Calculated properties

Within rev-vdW-DF2, the Ru(CH₂C(CH)CH₂) adspecies on (10-15)-oriented Ru is found to have a nearest-neighbour distance from adsorbate Ru to surface Ru of 2.46 angstrom, a shortest C-Ru distance (adsorbate C, surface Ru) of 2.14 angstrom, a d_Ru–C of the adsorbed species of 2.04 angstrom and a d_max(C-C) within the adsorbate of 1.46 angstrom.